Simulation summary

Within DFT-r2SCAN, Fe2Mn5H13 [R3m] is found to have a net moment of 0.00 μB per atom.

ScHS [P213] was studied in DFT-HSE06, where its calculated least direct gap equals 3.40 eV.